formula; symmetry; functional; remark; result; expt.
trigonal NaSc2Ti4Nb4N11; P-3m1, no. 164; r²SCAN; -; "largest atomic moment 0.41 μB; magnetisation 0.00 T; size of the spin polarisation at Fermi level 0.00 %; lead of parallel spins over the best other order -10 meV per magnetic atom"; -
monoclinic Ru2NbO6; C2/m, no. 12; r²SCAN; the magnetic order is undecided; "largest atomic moment 0.70 μB; magnetisation 0.00 T; size of the spin polarisation at Fermi level 0.00 %"; -
triclinic Hf3TiGe7TcF32; P1, no. 1; r²SCAN+rVV10; the magnetic order is undecided; "largest atomic moment 3.57 μB; magnetisation 0.09 T; lead of parallel spins over the best other order 0.0 meV per magnetic atom"; -
cubic Lu3Al3V2O12; Ia-3d, no. 230; r²SCAN; the magnetic order is undecided; "largest atomic moment 1.54 μB; magnetisation 0.21 T; lead of parallel spins over the best other order 1 meV per magnetic atom"; -
hexagonal Ce6RuTe2; P-62m, no. 189; r²SCAN+rVV10; the magnetic order is undecided; "largest atomic moment 1.09 μB; magnetisation 0.00 T; size of the spin polarisation at Fermi level 0.00 %; lead of parallel spins over the best other order -6 meV per magnetic atom"; -
monoclinic Li3NiFeSc3O8; C2, no. 5; r²SCAN+U; -; "largest atomic moment 3.38 μB; lead of parallel spins over the best other order -31 meV per magnetic atom"; -
BaIrGe; P4/nmm; r²SCAN; the magnetic order is undecided; "largest atomic moment 0.05 μB; magnetisation 0.05 T; size of the spin polarisation at Fermi level 52 %"; -
orthorhombic Fe2Pt3Al; Pmmm, no. 47; r²SCAN; -; "largest atomic moment 3.21 μB; magnetisation 0.96 T; size of the spin polarisation at Fermi level 39 %; lead of parallel spins over the best other order 23 meV per magnetic atom"; -
BaLaMgFeO5; P4mm; HSE; -; "largest atomic moment 3.76 μB; magnetisation 0.00 T; lead of parallel spins over the best other order -154 meV per magnetic atom"; -
6H-perovskite Ba3TiIr2O9; -; r²SCAN; -; "largest atomic moment 0.48 μB; magnetisation 0.12 T; size of the spin polarisation at Fermi level 95 %; lead of parallel spins over the best other order 6 meV per magnetic atom"; -
orthorhombic NaNi2CoO4; Cmmm, no. 65; r²SCAN+U+rVV10; -; "largest atomic moment 1.66 μB; magnetisation 0.00 T; lead of parallel spins over the best other order -109 meV per magnetic atom"; -
MnTe; P4/nmm; r²SCAN+rVV10; -; "largest atomic moment 4.19 μB; magnetisation 0.00 T; lead of parallel spins over the best other order -340.2 meV per magnetic atom"; MnTe (NiAs type, P63/mmc): ordered moment = 5 μB (for Mn)